First-principles data

Calculations on In$_3$OTe (Pm$\bar{3}$m) with r²SCAN+rVV10 yield a volume of 24 Å³ per atom.
Calculations on Sc$_5$PS$_4$ (Immm) with r²SCAN yield a volume of 18 Å³ per atom.
With GGA-PBEsol, we obtain for KMn8O16 (P4/n) a volume of 11 Å³ per atom.
Calculations on PbCu$_{12}$Be$_5$Ge$_6$Se$_{24}$ (C2) with HSE06 yield a volume of 21 Å³ per atom.
With r²SCAN, we obtain for Cu$_2$CdHfS$_4$ (copper cadmium hafnium sulfide) (P$\bar{4}$2m) a volume of 22 Å³ per atom.
With r²SCAN+rVV10, we obtain for GaAlSe$_3$ (gallium aluminum selenide) (P$\bar{3}$m1) a volume of 23 Å³ per atom.
Calculations on Na5TlC12(BH4)2 (P-3m1) with r²SCAN+rVV10 yield a volume of 11 Å³ per atom.
With r²SCAN, we obtain for Y2Pd6B (R-3m) a volume of 16 Å³ per atom.